First-principles data

Crystal & Theory & Remark & Reaction energy (each species adsorbed separately) [eV] \\
\hline
CH$_{2}$CHCH$_{2}$* dissociation to CH$_{2}$CHCH* + H* at the (0001) surface of ruthenium & rev-vdW-DF2 & not checked against measurements & -0.32 \\
the reaction cyclo[CH2CH2CHCHCH]* → CpH* + H* on Mo(321) & RPBE//rev-vdW-DF2 & not checked against measurements & -0.29 \\